DFT results

monoclinic Hg2AsCl2 (C2/m), neutral As-site vacancy (site 2 of 2), simulation box of 40 atoms
functional: HSE06
remark: doubtful
computed largest spacing between adjacent energy levels near the Fermi level: 1.350 eV
total spin magnetic moment of the cell: 1 μB

hexagonal Cu7Zn2 (P-62m), neutral Cu-site vacancy (11-fold site), Zn-rich limit, 27-atom supercell
functional: r²SCAN
formation energy: 0.93 eV

CaCu2P2 (P4/nmm)
functional: r²SCAN
volume per atom: 15.7 Å3/atom

TiNb14Al (P4/mmm), neutral Nb vacancy (site 4 of 5), 32-atom cell, from the pure elements
functional: MACE-MPA-0 (machine-learned potential)
formation energy: 2.29 eV

CrRu2 (C2/m), (001) surface, 6.0 Å film
functional: LDA
remark: doubtful
magnetic moment per atom: 0.34 μB per atom

tetragonal CsAuH3 (I4/mmm), (100) surface plane, film 12.5 angstroms in thickness
functional: HSE06
slab thickness d between the centres of the outermost atoms: 12.16 Å
shortest interatomic distance: 1.627 Å

orthorhombic Nb8Fe (Fmmm), (010) surface plane, film 14.5 angstroms in thickness
functional: HSE06
DOS near EF (about ±0.2 eV): 0.741 states/eV per atom

monoclinic BaAg2SiSe2Te2 (C2), (100) surface plane, film 14.7 angstroms in thickness
functional: HSE06
remark: doubtful: the cells may differ in a second way, such as a distortion that only some of them made, so their differences needn't come from the stated change
computed band-gap energy: 1.94 eV

Ba4SrCa3 (P4/mmm), neutral Sr interstitial, 32-atom cell
functional: MS-PBEl
DOS near EF (about ±0.4 eV): 1.479 states/eV per atom

rock-salt zirconium(IV) carbide, B incorporated on the C sublattice, 1-in-16 replacement
functional: r²SCAN
DOS near EF (about ±0.4 eV): 0.170 states/eV per atom

monoclinic Au2SnBi2 (P21/m)
functional: HSE06
remark: doubtful: it includes the strain energy of another functional's geometry
heat of formation: 0.02 eV per atom

cubic niobium(II) oxide (NbO) (Pm-3m), S incorporated on the O sublattice, 1-in-12 replacement
functional: WC
DOS near EF (about ±0.4 eV): 0.434 states/eV per atom

orthorhombic IrPTe (Pmn21), (010) surface plane, film 19.6 angstroms in thickness
functional: HSE06
remark: doubtful: it includes the strain energy of another functional's geometry
surface formation energy: 1.38 J/m^2

monoclinic LaPdBi2 (C2/m), Sn incorporated on the Bi sublattice (4-fold site), 1-in-16 replacement
functional: r²SCAN
DOS near EF (about ±0.4 eV): 0.519 states/eV per atom

orthorhombic dinickel silicide (Ni2Si) (Pmmn), (010) surface plane, film 7.5 angstroms in thickness
functional: r²SCAN
DOS near EF (about ±0.2 eV): 0.609 states/eV per atom

Ca2Pd2Ag (Immm)
functional: r2SCAN+SOC
remark: doubtful: it includes the strain energy of another functional's geometry
heat of formation: -0.61 eV per atom